DFT results

compound	space group	method	result
CePa4O10	I4/mmm	r2SCAN meta-GGA	electrons per atom (filled shells, Ce 5d) 1.2; band centre from the Fermi level (filled shells, Ce 5d) -6.12 eV; electrons per atom (filled shells, Ce 4f) 1.2; band centre from the Fermi level (filled shells, Ce 4f) -1.11 eV; electrons per atom (filled shells, Pa 6d) 1.4; band centre from the Fermi level (filled shells, Pa 6d) -6.91 eV
Th₂AlSi₂	Immm	r2SCAN meta-GGA	electrons per atom (filled shells, Si 3p) 2.7; band centre from the Fermi level (filled shells, Si 3p) -3.15 eV
Ca₃GeAs₄	Pnma	r2SCAN+rVV10	electrons per atom (filled shells, Ge 4s) 1.3; band centre from the valence band top (filled shells, Ge 4s) -9.67 eV; electrons per atom (filled shells, Ge 4p) 2.6; electrons per atom (filled shells, As 4s) 1.7; band centre from the valence band top (filled shells, As 4s) -10.41 eV; electrons per atom (filled shells, As 4p) 4.2
Cs₃SrCu₂(SCN)₇	I-42m	r2SCAN meta-GGA	electrons per atom (filled shells, N 2p) 3.7; band centre from the valence band top (filled shells, N 2p) -4.12 eV; electrons per atom (filled shells, S 3p) 4.4; band centre from the valence band top (filled shells, S 3p) -3.44 eV
ordered Sr₀.₅Ca₀.₅At₂	P2/m	r2SCAN+rVV10	electrons per atom (filled shells, At 6p) 5.7; band centre from the valence band top (filled shells, At 6p) -1.31 eV
Lu₃BiO₃	C2/m	r2SCAN meta-GGA	electrons per atom (filled shells, Lu 5d) 1.4; band centre from the valence band top (filled shells, Lu 5d) -5.66 eV; electrons per atom (filled shells, Lu 4f) 14; band centre from the valence band top (filled shells, Lu 4f) -6.08 eV; electrons per atom (filled shells, Bi 6s) 1.6; band centre from the valence band top (filled shells, Bi 6s) -11.64 eV
YMgO	Cmce	r2SCAN meta-GGA	electrons per atom (filled shells, Y 4d) 1.6; band centre from the Fermi level (filled shells, Y 4d) -4.11 eV; electrons per atom (filled shells, O 2p) 4.9; band centre from the Fermi level (filled shells, O 2p) -5.56 eV
aluminum monotelluride (AlTe)	C2/m	r2SCAN+rVV10	electrons per atom (filled shells, Al 3p) 1.8; electrons per atom (filled shells, Te 5s) 1.7; band centre from the valence band top (filled shells, Te 5s) -11.44 eV; electrons per atom (filled shells, Te 5p) 4.4; band centre from the valence band top (filled shells, Te 5p) -3.05 eV